Q: What does Boltzmann equation in the hybrid HSE06 give for SrScAlTiO6 in P21 (temperature: 300)?
A: The average lattice thermal conductivity at room temperature from the Boltzmann transport equation (HSE06) is 3.49 W/m·K, the min. principal κL (300 K, BTE, HSE06) is 3.20 W/m·K, the ratio of largest to smallest principal lattice thermal conductivity at room temperature from the phonon Boltzmann equation at the HSE06 level is 1.15, the mean relative phonon linewidth at room temperature (BTE, HSE06) is 3.35 % and the off-diagonal fraction κOD/κL at room temperature from phonon Boltzmann transport at the HSE06 level is 24.30 %.